Simulation summary

formula & symmetry & functional & remark & enthalpy of mixing ΔH$_{mix}$ from the P1 end members InGa$_{2}$Al$_{3}$P$_{6}$ and InGa$_{2}$Al$_{3}$N$_{6}$ [meV/atom] \\
\hline
InGa$_{2}$Al$_{3}$P$_{2}$N$_{4}$ & Cm & GGA-PBE & doubtful: it includes the strain energy of another functional's geometry & 248.7 \\